| Compound | Space group | Case | Functional | Remark | Result |
|---|---|---|---|---|---|
| vanadium platinum boride V2Pt6B | #225 | - | r2SCAN meta-GGA | - | spin polarization ratio near the Fermi energy 95.61 %; arithmetic mean of the Voigt and Reuss shear moduli 47.86 GPa; Hill-averaged Young's modulus 134.7 GPa; elastic constant C11 326.8 GPa; elastic constant C12 199.6 GPa; elastic constant C44 39.50 GPa |
| CsNa2VO4 | I-42m | - | optB88-vdW | - | average volume per atom 16.9 Å³ per atom |
| C2H8MnN2O4Te2 | P21/c | at 8 GPa | r2SCAN meta-GGA | - | theoretical energy band gap 1.69 eV |
| HoBi2O4I | #123 | - | r2SCAN meta-GGA | - | highest spin magnetic moment among all atomic sites 3.890 μB |
| Ni-Pd-Cu-In compound Ni2Pd4Cu3In3 | #156 | - | GGA-PBEsol | - | formation energy per atom -0.21 eV per atom |
| TiTaCo3Cu | R3m | - | r2SCAN meta-GGA | - | lattice parameter along the a axis 4.762 Å; lattice parameter c 11.33 Å; density 10.50 g cm⁻³; average nearest-neighbor distance 2.462 Å |
| Cd2SnGeAs4 | Aem2 | - | r2SCAN meta-GGA | - | average volume per atom 27.1 Å³ per atom |
| Ni5Ge2Si3 | P2/m | - | MACE-MPA-0 (machine-learned potential) | - | formation energy per atom -0.22 eV per atom |
| YLuCl2Br4 | #5 | ε_biax = +1.5% in the (001) plane | PET-MAD-S 1.6+D3(BJ) (machine-learned potential) | - | total energy per atom referenced to zero strain 1.751 meV atom⁻¹; mean in-plane stress σ_∥ (positive = tensile) 0.556 GPa |
| tin niobium platinum selenide SnNbPt2Se8 | #10 | - | HSE06 hybrid DFT | - | theoretical energy band gap 0.00 eV |
| HgGeS | #31 | - | r2SCAN meta-GGA | - | theoretical energy band gap 0.70 eV |
| magnesium cadmium zinc selenide MgCdZn4Se6 | #156 | - | SCAN | - | direction-averaged hole mass m_h (harmonic mean) 0.422 m0 |
| BaB2HfO6 | #148 | - | rSCAN | - | formation energy per atom -3.28 eV per atom |
| Y4Co4InGa | C2 | spins ferromagnetic | DFT-LDA | doubtful | formation energy per atom -0.42 eV per atom |
| Zr2V2CN3 | Cmmm | on the lattice of Ti2V2CN3 | vdW-DF3-opt1 | - | theoretical energy band gap 0.00 eV |
| tantalum niobium oxide TaNbO5 | #6 | ε_biax = +1.6% in the (001) plane | GGA-PBEsol | - | total energy per atom referenced to zero strain 9.448 meV atom⁻¹; mean in-plane stress σ_∥ (positive = tensile) 7.211 GPa |